crystal  symmetry  method  remark  result
Ga2AlAs3  P3m1  GGA-PBE  without LO-TO splitting  highest Γ-point phonon frequency 354 cm⁻¹
CoRh  No. 63  GGA-PBEsol  not the ground state  density of states within about 0.2 eV of the Fermi energy 1.470 states/eV per atom; Fermi-surface average of v_F 2.072 10⁵ m/s; electron spin polarization in an energy window around E_F 12.35 %; VRH shear modulus G 103.3 GPa; E_VRH 269.9 GPa; highest spin moment of any atom 1.720 μB